DFT results

When MgHg2STe2 (#44) (-1% [100] uniaxial strain) is calculated with GGA-PBEsol, the longest Hg bond length in the first coordination shell is 2.805 angstrom and the mean transverse normal strain is 0.404 %.
When Hg3S2Te (C2) (+3.6% biaxial strain in the (100) plane) is calculated with PBE+D3(BJ), the longest Hg bond length in the first coordination shell is 2.437 angstrom and the strain perpendicular to the (100) plane is -2.917 %.
When Be3HgCdSe5 (#44) is calculated with GGA-PBE, the longest Hg bond length in the first coordination shell is 2.670 angstrom.
We ran GGA-PBEsol on ZnHg2Pd (#25) (under biaxial strain of -3% in the (001) plane) and found that its longest Hg bond length in the first coordination shell is 3.193 angstrom and its strain perpendicular to the (001) plane is 4.542 %.
When ordered Mg0.5Cd0.25Hg0.25Te (#8) (under biaxial strain of -1% in the (010) plane) is calculated with GGA-PBE, the longest Hg bond length in the first coordination shell is 2.874 angstrom and the strain perpendicular to the (010) plane is 0.894 %.
When AuHgPb8 (C222) (-3% biaxial strain in the (010) plane) is calculated with GGA-PBE, the longest Hg bond length in the first coordination shell is 3.178 angstrom and the strain perpendicular to the (010) plane is 3.791 %.
We ran GGA-PBE on ordered Cd0.5Hg0.25Zn0.25Se (#8) (under biaxial strain of +2% in the (001) plane) and found that its longest Hg bond length in the first coordination shell is 2.729 angstrom and its strain perpendicular to the (001) plane is -2.286 %.
When Zn2HgBeTe4 (#6) (under biaxial strain of +1.5% in the (001) plane) is calculated with GGA-PBEsol, the longest Hg bond length in the first coordination shell is 2.788 angstrom and the strain perpendicular to the (001) plane is -1.159 %.